Calculated properties

With RPBE//r2SCAN+rVV10, we obtain for the reaction Cl* + H* → HCl(g) (recombinative desorption) at the two atoms of one dimer (Ge-Cl and Ge-H) on otherwise clean Si(001)-2×1 (2.36 nm² cell) (remark: not checked against measurements) a reaction energy with products at infinite separation of 1.32 eV, an energy change of reaction up to the adsorbed products of 1.32 eV and a desorption energy of the gaseous product of 0.00 eV.
Calculations on the etch step *MoO2 + *Cl → MoO2Cl(g) (the Mo is an adatom, and takes Cl from the terrace) on Mo(110) + 0.9 Cl nm⁻² (terrace) (periodic surface cell, 1.12 nm² in area) with rev-vdW-DF2//r2SCAN+rVV10 (remark: not checked against measurements; the open-shell product is less sure) yield a ΔE_rxn (to separated products) of 6.05 eV, a product desorption energy of 5.30 eV and a product desorption energy from the most stable adsorption geometry found of 5.51 eV.
With optB88-vdW//rev-vdW-DF2, we obtain for the reaction Co(CH3)Cl* → CoCl* + CH3* on Al/Co-terminated CoAl(110) (remark: this method puts whole depositions too far uphill; the program warned about an electronic state) a ΔE of reaction with adsorbates at infinite separation of -0.49 eV.
Calculations on the reaction Cu(hfac)(cod)* → Cu(cod)* + hfac* on Cu(111) (cod: 1,5-cyclooctadiene, hfac: hexafluoroacetylacetonate) with rev-vdW-DF2 (remark: this method puts whole depositions too far uphill) yield a ΔE of reaction with adsorbates at infinite separation of -0.11 eV.
Calculations on the reaction CN* → C* + N* on Ir(111) with RPBE//rev-vdW-DF2 (remark: not checked against measurements) yield a ΔE of reaction with adsorbates at infinite separation of -0.28 eV.
Calculations on CHCHCHCHC* + O* → CCHCHCHC* + OH* on Ru(0001) with RPBE//rev-vdW-DF2 (remark: not checked against measurements) yield a ΔE of reaction with adsorbates at infinite separation of 0.25 eV.
With rev-vdW-DF2//r2SCAN+rVV10, we obtain for the reaction C3H9Si* + H2O → C3H10OSi + H* at a full inhibitor layer of (dimethylamino)trimethylsilane (bound by SiMe3(NMe2) + H* → SiC3H9* + C2H7N; 2.5 per nm²) on a-HfO2 slab with 6.7 surface OH per nm² (1.19 nm² of surface per supercell) (remark: r2SCAN+rVV10 missed its lab check on layers' densities and losses; one patch of a glass that a learned potential made) a ΔE, separated reactants → adsorbed products of -0.29 eV, a reaction energy from the separated reactants to the separated products of 0.41 eV and a desorption energy of the gaseous by-product of 0.71 eV.
Calculations on the reaction cyclo[C(CH2CH3)CH2CH2CHCH]* → EtCpH* + H* on Al-terminated RuAl(100) (EtCpH: 1-ethylcyclopentadiene) with r2SCAN+rVV10//rev-vdW-DF2 (remark: not checked against measurements) yield a ΔE of reaction with adsorbates at infinite separation of 0.41 eV.
With optB88-vdW//rev-vdW-DF2, we obtain for bond scission in Mo(NH)(CO)4* to give Mo(CO)4* and NH* on a β-Mo2N(001) slab terminated by Mo and N atoms (remark: this method puts whole depositions too far uphill; a bond is so stretched that an adsorbate may be little more than its pieces; a ligand is bound by another atom than usual) a ΔE of reaction with adsorbates at infinite separation of -0.13 eV.
With rev-vdW-DF2//r2SCAN+rVV10, we obtain for the reaction [C2H3O2]* + MoOF4 → F* + [C2H3O2]MoOF3 at a full inhibitor layer of acetic acid (bound by AcOH + NH2* → C2H3O2* + NH3; 4.3 per nm²) on amorphous Si3N4 with 4.3 NH2 and 4.3 NH per nm² (1.16 nm² cell) (remark: not checked against measurements; its edge-sharing tetrahedra may be unusually reactive; one patch of a glass that a learned potential made; the slab has a lower form) a reaction energy from the separated reactants to the separated products of -0.17 eV.
With r2SCAN+rVV10//rev-vdW-DF2, we obtain for CH2CHCO* + O* → CH2CCO* + OH* on Rh(111) (remark: not checked against measurements; the slab's lower magnetic state isn't used) a ΔE of reaction with adsorbates at infinite separation of 0.56 eV.
Calculations on the reaction O-H* + O-TiCl3* → (O)2TiCl2* + HCl (later ligand exchange; following O-H* + TiCl4 → O-TiCl3* + HCl; the grafted Ti is bonded to one O and two OH of the surface) on α-Al2O3(0001), hydroxylated, 15.3 bridging OH groups/nm² (slab model with a 1.37 nm² lateral cell) with RPBE//r2SCAN+rVV10 (remark: not checked against measurements) yield a reaction energy with products at infinite separation of 0.60 eV, an energy change of reaction up to the adsorbed products of 0.46 eV and a desorption energy of the gaseous product of 0.14 eV.
Calculations on the reaction PH2* → PH* + H* (decomposition of an adsorbed fragment; the group's H moves to a surface Si atom that is two bonds from its site, and its P atom bonds to a surface Si atom that is bonded to its site) at the two atoms of one dimer (Si-PH2 and Si-H) on otherwise clean Si(001)-2×1 with an in-plane strain of +1.5% (slab model with a 2.44 nm² lateral cell) with rev-vdW-DF2//r2SCAN+rVV10 (remark: not checked against measurements; a bare dimer is flat rather than buckled in some state; on this stretched face a flat dimer may be lower) yield a reaction energy of 0.00 eV and a best-site reaction energy to the product, among the sites sampled of -0.52 eV.
Calculations on the reaction O-H* + Mo(NMe2)4 → O-Mo(NMe2)3* + HNMe2 (Mo(NMe2)4 = tetrakis(dimethylamido)molybdenum) on SiOCH model surface of methylated a-SiO2 (2.8 Si-CH3/nm², 1.4 OH/nm²) (1.45 nm² of surface per supercell) with ωB97M-V//r2SCAN+rVV10 (remark: not checked against measurements; its electronic state is in doubt; one patch of a glass that a learned potential made; the slab may have a lower form) yield a ΔE, separated reactants → adsorbed products of -1.47 eV and a desorption energy of the gaseous by-product of 0.63 eV.
With r2SCAN+rVV10//rev-vdW-DF2, we obtain for CH3C(O)CHC(CH2)O_ads → CH3CCHC(CH2)O_ads + O_ads on silicon-terminated NiSi2(111) (remark: not checked against measurements) a ΔE of reaction with adsorbates at infinite separation of -0.12 eV.
With RPBE//r2SCAN+rVV10, we obtain for the reaction Ti(NMe2)4 → Ti(NMe2)3* + NMe2* (Ti(NMe2)4 = tetrakis(dimethylamido)titanium) on clean W(110) surface (1.13 nm² of surface per supercell) (remark: not checked against measurements) a ΔE, separated reactants → adsorbed products of 0.16 eV.
Calculations on the reaction Sc(CH3)Cp2* + H* → ScCp2* + CH4* on Al/Sc-terminated Al3Sc(111) with rev-vdW-DF2 (remark: this method puts whole depositions too far uphill) yield a ΔE of reaction with adsorbates at infinite separation of -0.24 eV.
Calculations on the reaction Si-H + NH3 → Si-NH2 + H2 of one molecule with one Si-H bond in hydrogenated amorphous SiC with 42 atomic percent hydrogen (simulated as Si40C44H60) (at one 1.49 Å bond picked as typical, with the attacked Si bonded to 1 H, 2 C and 1 Si, and the leaving H to 1 Si) with PBE0-D3(BJ) on r2SCAN+rVV10 geometries (remark: the same calculation in r2SCAN+rVV10 missed its lab check on reaction energies; the glass is a bond-switching model) yield a reaction energy E_rxn (w.r.t. the isolated molecule and bare glass, by-product outgassed, negative if downhill) of -0.16 eV.
Calculations on the reaction O-H* + HfCl4 → O-HfCl3* + HCl at a full inhibitor layer of 3-hexyne (bound by hexyne + H* → C6H11*; 2.7 per nm²) on a-TiO2 slab with 4.1 surface OH per nm² (1.46 nm² of surface per supercell) with HSE06-D3(BJ)//r2SCAN+rVV10 (remark: not checked against measurements; one patch of a glass that a learned potential made; the separated products may be too high) yield a reaction energy from the separated reactants to the separated products of -0.67 eV.
Calculations on the reaction Al(CH3)2* + NiCl2* → Al(CH3)2Cl* + NiCl* on Al/Ni-terminated NiAl(110) with rev-vdW-DF2 (remark: this method puts whole depositions too far uphill) yield a ΔE of reaction with adsorbates at infinite separation of -0.04 eV.
With rev-vdW-DF2, we obtain for the surface reaction CHCHCHC_ads → CCHCHC_ads + H_ads on single-crystal Co(0001) (remark: not checked against measurements) a ΔE of reaction with adsorbates at infinite separation of -0.09 eV.
Calculations on the etch step HCl(g) → Cl (on 1 Ti) + H (on 1 N) (HCl splitting its H-Cl bond, starting over Ti and N) on unpassivated TiN(100) surface (periodic surface cell, 1.16 nm² in area) with r2SCAN+rVV10 (remark: not checked against measurements) yield a reaction energy with the separated reactants as the zero of energy of -1.43 eV.
With rev-vdW-DF2, we obtain for the reaction SiClF3* → SiClF2* + F* on Ru/Si-terminated CsCl-type RuSi(110) (remark: not checked against measurements) a ΔE of reaction with adsorbates at infinite separation of -0.58 eV.
With PBE0-D3(BJ) on r2SCAN+rVV10 geometries, we obtain for the reaction Si-N + HBr → Si-Br + H-N of one molecule with one Si-N bond in hydrogenated amorphous silicon nitride (SiN:H) with 20% H (modelled as Si44N62H26) (lowest found in a search over such bonds) (remark: the same calculation in r2SCAN+rVV10 missed its lab check on reaction energies; the glass is a bond-switching model; includes a lasting rearrangement of the glass) an overall reaction energy from the free gas molecule and guest-free glass to the product (negative if downhill) of -1.52 eV.
With r2SCAN+rVV10//rev-vdW-DF2, we obtain for dissociation of adsorbed AlBrI2 into adsorbed AlBrI and an adsorbed I atom on Al-terminated γ-TiAl(110) (remark: this method puts whole depositions too far uphill; the slab's lower magnetic state isn't used) a ΔE of reaction with adsorbates at infinite separation of -0.03 eV.
Calculations on the step from Si3H8* + Br* to SiH3SiH2SiH2* + HBr* on the C49-TiSi2(021) slab terminated by silicon (axes chosen so that b > c > a) with optB88-vdW//rev-vdW-DF2 (remark: not checked against measurements; an adsorbate has partly split) yield a ΔE of reaction with adsorbates at infinite separation of 0.87 eV.
Calculations on the reaction C2H3O2* + H2 → AcOH + H* at a full inhibitor layer of acetic acid (bound by AcOH + OH* → C2H3O2* + H2O; 5.6 per nm²) on Cu native-oxide surrogate, Cu2O(100) with 5.6 bridging OH per square nanometer (1.43 nm² of surface per supercell) with r2SCAN+rVV10 (remark: this method missed its lab check on layers' densities and losses; the gaseous product is hardly bound there; the reference surface relaxed to a lower form) yield a ΔE, separated reactants → adsorbed products of 0.47 eV.
Calculations on the reaction MoOBr4* → MoOBr3* + Br* on Mo/Si-terminated tetragonal MoSi2(110) with optB88-vdW//rev-vdW-DF2 (remark: this method puts whole depositions too far uphill) yield a ΔE of reaction with adsorbates at infinite separation of -0.68 eV.
Calculations on the decomposition of chemisorbed or physisorbed CH3OH to surface-bound CH3O and H on Co/Si-terminated CoSi(100) with rev-vdW-DF2 (remark: not checked against measurements) yield a ΔE of reaction with adsorbates at infinite separation of -0.44 eV.
With r2SCAN+rVV10//rev-vdW-DF2, we obtain for the reaction CHCHCHCH* → CHCHCH* + CH* on Al-terminated θ-CuAl2(001) (remark: not checked against measurements) a ΔE of reaction with adsorbates at infinite separation of -0.69 eV.
Calculations on the etch step (*Ge)2(*GeBr)GeBr → the surface without it + GeBr2(g) (GeBr2 leaving, with its neighbour's Br) on Ge(100)-(2×1) surface with every surface dimer terminated by one Br per atom (periodic surface cell, 1.28 nm² in area) with r2SCAN+rVV10 (remark: not checked against measurements; for the first to leave a perfect terrace) yield a ΔE to the adsorbed final state, prior to desorption of 2.95 eV.
Calculations on the reaction Mg (adatom) + In (top layer) → Mg (top layer) + In (adatom) (an adatom's exchange into the top layer) on clean InP(110) (1.47 nm² cell) with r2SCAN+rVV10 (remark: not checked against measurements) yield a reaction energy of -0.72 eV.